First-principles data

Formula & Theory & Remark & Result \\
\hline
Mg$_{2}$Ge(110) (Fm-3m) on top of HfGeO$_{4}$(112) (I4$_{1}$/a) & r2SCAN+rVV10 & - & work of separation W$_{sep}$ 1.90 J/m^2; shortest film–substrate distance 1.90 Å; interfacial dipole -0.859 eV \\
W(111) (Im-3m) on top of ZnS(111)A (F-43m), lattice match 2 & r2SCAN+rVV10 & this method failed a lab check: work of separation & work of separation W$_{sep}$ 2.33 J/m^2 \\
Ag(111) (Fm-3m) on top of ZnS(110) (F-43m), lattice match 3 & r2SCAN+rVV10 & this method failed a lab check: work of separation & work of separation W$_{sep}$ 0.790 J/m^2 \\
Fm-3m Ir(111) on Fm-3m VH2(111) & r2SCAN+rVV10 & - & work of separation W$_{sep}$ 3.38 J/m^2; shortest film–substrate distance 1.74 Å; ΔΦ (Ir relative to VH$_{2}$) 1.10 eV \\